Calculated properties

| compound | symmetry | system | functional | remark | lowest plasmon energy (best-conducting or mean polarization) [eV] |
|---|---|---|---|---|---|
| BaAl3Si | I4mm, #107 | - | r²SCAN, for the best-conducting or the mean polarisation | above a zero of ε1 at 1.44 eV that is too damped to count | 12.42 |
| LiSrBiTe | I4/mmm, #139 | wavelength: 633, thickness: 10 | PBE, for the best-conducting or the mean polarisation | - | 2.06 |
| Zr3Te2 | I4/mmm | - | r²SCAN+D4, for the best-conducting or the mean polarisation | - | 17.36 |
| Cu14ZnB22O33 | Cm, #8 | wavelength: 633, thickness: 10 | r²SCAN, for the best-conducting or the mean polarisation | - | 2.43 |